m-HfO2(001) surface hydroxylated with 7.6 bridge-bonded OH per nm², reaction O-Hf(NEtMe)3* + H2O → O-Hf(NEtMe)2(OH)* + HNEtMe (co-reactant's ligand exchange; following O-H* + Hf(NEtMe)4 → O-Hf(NEtMe)3* + HNEtMe; the grafted Hf is bonded to two O and one OH of the surface), slab model with a 1.06 nm² lateral cell by r2SCAN+rVV10 (remark: this method missed its lab check on barriers; a higher saddle may lie on the way; the barrier may be largely the molecule's release from another site) -> activation barrier from the adsorbed state 0.90 eV, ETS relative to separated reactants -0.10 eV, barrier for the back reaction of the adsorbed products 1.07 eV
amorphous SiO2 with a surface concentration of 1.4 free –OH sites/nm², etch step (*O)3Si(OH) + HF(g) + HF(g) → (*O)3SiF + HF(g) + H2O(g) (HF replacing OH, with a second HF as the proton's relay), Si site, reactant r(Si-O) = 1.62, 1.64, 1.64, 1.66 Å, rupture of the 1.62 Å bond, A_cell = 1.45 nm² by RPBE//r2SCAN+rVV10 (remark: r2SCAN+rVV10 missed its lab check on barriers; one patch of a glass that a learned potential made; one site of one small amorphous model; other bonds change too; the surface is metastable, as it has a lower form) -> energy barrier from the adsorbed reactants to the transition state 0.90 eV, TS energy relative to isolated reactants 0.50 eV, transition-state energy relative to the adsorbed products 1.05 eV, overall barrier height (greatest energy of any state above any preceding one, desorption steps included) 0.90 eV
germanium (100) surface, 2×1 dimer reconstruction, with one hydrogen atom on each dimer atom, reaction Ge-H* + BCl3 → Ge-Cl* + BHCl2, 1.28 nm² of surface per supercell by ωB97M-V//r2SCAN+rVV10 (remark: r2SCAN+rVV10 missed its lab check on barriers) -> Ea from the adsorbed state 0.46 eV, ETS relative to the separated reactants 0.22 eV
Si(100)-(2×1), with one F on each dimer atom, etch step F2(g) → F (on a further Si) + F (on a further Si and its neighbour Si), with the surface's Si-Si parted (the first reaction of F2 near the C-Si dimer bond of (*Si)2(*SiF)CF; C in place of the reacting Si atom), 1.18 nm² cell by r2SCAN+rVV10 (remark: this method missed its lab check on barriers; another bond may react more easily) -> energy barrier from the adsorbed reactants to the transition state 0.02 eV, TS energy relative to isolated reactants -0.22 eV, backward barrier 5.86 eV, Ea,overall (largest value of later-state energy minus earlier-state energy) 0.02 eV
H-covered 4H-SiC(0001) with bilayer steps, apart from the reacting sites, reaction N2(g) → N2* (addition to dangling bonds; one N atom bonds to each site) at two neighbouring atoms of a step's edge (bare C and bare C), slab model with a 2.62 nm² lateral cell by r2SCAN+rVV10 (remark: this method missed its lab check on barriers; a spin crossing wasn't calculated; its electronic state is in doubt) -> activation barrier from the adsorbed state 1.07 eV, ETS relative to separated reactants 0.95 eV, activation energy of the reverse reaction starting from an intermediate 0.69 eV, overall kinetic barrier (largest cumulative energy climb between any state and a later one) 1.07 eV
amorphous Si3N4 surface with 4.3 NH2 nm⁻² and 4.3 NH nm⁻², reaction MeSH → SMe* + H* (by S-H scission, opening one of the surface's Si-N bonds; MeSH = methanethiol), 1.16 nm² of surface per supercell by r2SCAN+rVV10 (remark: this method missed its lab check on barriers; its edge-sharing tetrahedra may be unusually reactive; one patch of a glass that a learned potential made; the slab has a lower form) -> Ea from the adsorbed state 0.70 eV, ETS relative to the separated reactants 0.09 eV
amorphous TiO2 with 4.1 OH per nm², reaction C4H9S* + H* → BuSH at a full inhibitor layer of butanethiol (bound by BuSH + OH* → C4H9S* + H2O; 2.7 per nm²), 1.46 nm² cell by ωB97M-V//r2SCAN+rVV10 (remark: r2SCAN+rVV10 missed its lab check on layers' densities and losses; a higher saddle may lie on the way; one patch of a glass that a learned potential made; the reference surface relaxed to a lower form) -> energy barrier to reaction 1.07 eV
Cl-covered Si(001)-2×1, reaction H(g) + Cl* → HCl(g) (abstraction by a radical) at a surface Ge atom next to Ge, 2.36 nm² cell by HSE06-D3(BJ)//r2SCAN+rVV10 with a CCSD(T) cluster correction (remark: r2SCAN+rVV10 missed its lab check on barriers) -> activation barrier from the adsorbed state 0.24 eV, ETS relative to separated reactants 0.22 eV, barrier for the back reaction of the adsorbed products 1.39 eV, overall kinetic barrier for reaction and desorption (largest cumulative climb between any state and a later one) 0.26 eV
amorphous Al2O3 with an OH density of 7.2 per nm², holding the product of O-H* + WF6 → O-WF5* + HF, reaction WF5* + H2 → WHF4* + HF, 1.11 nm² of surface per supercell by r2SCAN+rVV10 (remark: not checked against measurements; one patch of a glass that a learned potential made; the precursor's own reaction is doubtful; the slab has a lower form) -> Ea from the adsorbed state 1.70 eV, ETS relative to the separated reactants 1.54 eV, energy change of reaction from isolated reactants to adsorbed products 0.72 eV, E(separated products) − E(separated reactants) 1.61 eV, E_des of the gaseous product 0.89 eV
clean (110) surface of GaP, reaction Zn (adatom) + Ga (top layer) → Zn (top layer) + Ga (adatom) (an adatom's exchange into the top layer), slab model with a 1.25 nm² lateral cell by rev-vdW-DF2//r2SCAN+rVV10 (remark: not checked against measurements) -> ΔE‡ 1.27 eV, activation energy of the reverse reaction starting from an intermediate 1.35 eV
hydroxylated rutile SnO2(110), with 4.7 terminal OH and 4.7 bridging OH per nm², reaction OH* + CF3COOH → O2CCF3* + H2O (surface group's replacement), 1.29 nm² cell by RPBE//r2SCAN+rVV10 (remark: not checked against measurements; sensitive to the slab's thickness) -> activation barrier from the adsorbed state 1.26 eV, ETS relative to separated reactants 1.13 eV, barrier for the back reaction of the adsorbed products 0.94 eV
amorphous Si36N22C28H54 (SiCN:H, [H] = 39 at.%), reaction Si-N + HBr → Si-Br + H-N of one molecule with one Si-N bond, at an individual 1.76 Å Si–N linkage chosen for a low-lying transition state, target Si bearing 1 H, 1 N and 2 C, departing N shared by 3 Si at 112° and 128° to that linkage by r2SCAN+rVV10 (remark: barely checked against measurements; the glass is a bond-switching model; probably about 0.2 eV too low, to judge by coupled cluster on molecules; the molecule is no longer intact at the start; a higher saddle may lie on the way) -> reaction barrier measured from the molecule's most stable state beside the bond 0.77 eV
Ta(110) bearing 3.3 terrace Cl per nm², etch step *TaO + *Cl → TaOCl(g) (the Ta is an adatom, and takes Cl from the terrace), periodic surface cell, 1.23 nm² in area by rev-vdW-DF2//r2SCAN+rVV10 (remark: not checked against measurements; a higher saddle may lie on the way) -> kinetic barrier 0.33 eV, ETS − E_products(ads) 0.07 eV
bare Ru(0001), reaction RuO4 → RuO3* + O* at a full inhibitor layer of ethanethiol (bound by EtSH → C2H5S* + ½ H2; 6.3 per nm²), less one molecule per cell,, 1.57 nm² cell by optB88-vdW//r2SCAN+rVV10 (remark: not checked against measurements; an unconfirmed saddle; its electronic state is in doubt; the inhibitors move aside, over an unknown barrier) -> Ea from the adsorbed state 0.36 eV
Ge(001)-(2×1):Cl, reaction SiH4(g) + Cl* → H* + SiH3Cl(g) (exchange with a surface group; the two bonds swap partners) at a surface Sn atom next to Ge, slab model with a 2.56 nm² lateral cell by r2SCAN+rVV10 (remark: not checked against measurements) -> activation barrier from the adsorbed state 1.23 eV, ETS relative to separated reactants 1.05 eV, barrier for the back reaction of the adsorbed products 1.22 eV, overall kinetic barrier for reaction and desorption (largest cumulative climb between any state and a later one) 1.23 eV
fluorinated m-ZrO2(-111), F areal density 18.0 × 10¹⁴ cm⁻², ligand transfer F* + TiCl4 → Cl* + TiFCl3, which hands Cl to a top Zr atom (originally bonded to 5 F and 3 O), periodic surface cell, 1.33 nm² in area by ωB97M-V//r2SCAN+rVV10 (remark: r2SCAN+rVV10 missed its lab check on barriers; a higher saddle may lie on the way; a lower path may exist; the starting site has a lower form; the surface is metastable, as it has a lower form) -> intrinsic activation energy (relative to the adsorbed reactant) 0.89 eV, transition state energy with respect to the separated reactants -0.23 eV, ETS − E_products(ads) 0.34 eV
pristine GaN(10-10), etch step NF3(g) → 3 F (each on 1 Ga) + N (on 1 N), which frees N2 (NF3 breaking its N-F bond), simulation box with 0.99 nm² in-plane area by r2SCAN+rVV10 (remark: not checked against measurements) -> energy barrier from the adsorbed reactants to the transition state 0.10 eV, TS energy relative to isolated reactants -0.32 eV, backward barrier 7.85 eV, Ea,overall (largest value of later-state energy minus earlier-state energy) 0.10 eV
clean Mo(110), reaction C6H13* → C6H12 + H* at a full inhibitor layer of hexanethiol (bound by HexSH → C6H13* + S* + ½ H2; 2.6 per nm²), 1.54 nm² of surface per supercell by RPBE//r2SCAN+rVV10 (remark: r2SCAN+rVV10 missed its lab check on layers' densities and losses) -> energy barrier to reaction 0.37 eV, reaction energy ΔE, products in the adsorbed state 0.10 eV, reaction energy to the separated products -0.34 eV, E_des of the gaseous product -0.45 eV
TiN(111) capped with a complete F layer in place of the next N layer, reaction Mo(CO)6 → Mo(CO)5* + CO, 0.93 nm² of surface per supercell by optB88-vdW//r2SCAN+rVV10 (remark: r2SCAN+rVV10 missed its lab check on barriers; the saddle may be that of another motion) -> Ea from the adsorbed state 1.52 eV, ETS relative to the separated reactants 1.01 eV
hexagonal wurtzite ZnO(0001) surface hydroxylated with 5.6 bridge-bonded OH per nm², reaction O-H* + Zr(NMe2)4 → O-Zr(NMe2)3* + HNMe2 (first ligand exchange), slab model with a 1.08 nm² lateral cell by r2SCAN+rVV10 (remark: this method missed its lab check on barriers; other bonds change too; the polar slab has an unscreened field) -> barrier height with respect to the start of the path 0.16 eV, ETS relative to separated reactants -2.72 eV, barrier for the back reaction of the adsorbed products 0.74 eV, overall kinetic barrier for reaction and desorption (largest cumulative climb between any state and a later one) 0.36 eV
bare Pt(111), reaction Mo(CO)6 → Mo(CO)5* + CO* (dissociative adsorption), 1.07 nm² cell by r2SCAN+rVV10 (remark: this method missed its lab check on barriers; its electronic state is in doubt) -> activation barrier from the adsorbed state 0.06 eV, ETS relative to separated reactants -2.89 eV, reverse activation barrier Ea(rev) 0.93 eV
clean GaAs(001) with the c(4×4)β reconstruction, reaction PH2C(CH3)3(g) → PHC(CH3)3* + H* (dissociative adsorption) at the two atoms of one dimer (bare As and bare As), dimer in the middle position of its block, in-plane cell area 1.28 nm² by r2SCAN+rVV10 (remark: this method missed its lab check on barriers) -> activation barrier from the adsorbed state 1.94 eV, ETS relative to separated reactants 1.45 eV, overall kinetic barrier (largest cumulative energy climb between any state and a later one) 1.94 eV
pristine α-MoO3(010), ligand transfer O* + Hacac → O-H* + acac*, which hands acac to a top Mo atom (originally bonded to 6 O), periodic surface cell, 1.29 nm² in area by rev-vdW-DF2//r2SCAN+rVV10 (remark: not checked against measurements; the slab may be too thin) -> intrinsic activation energy (relative to the adsorbed reactant) 1.08 eV, transition state energy with respect to the separated reactants 0.76 eV, barrier height for the reverse reaction 0.53 eV, overall barrier height, max(Ej − Ei) for state j after state i 1.08 eV
clean W(110), reaction SiMe3(NMe2) → C5H14NSi* + H* (by C-H scission; SiMe3(NMe2) = (dimethylamino)trimethylsilane), 1.13 nm² of surface per supercell by RPBE//r2SCAN+rVV10 (remark: r2SCAN+rVV10 missed its lab check on barriers) -> Ea from the adsorbed state 0.53 eV, ETS relative to the separated reactants 1.07 eV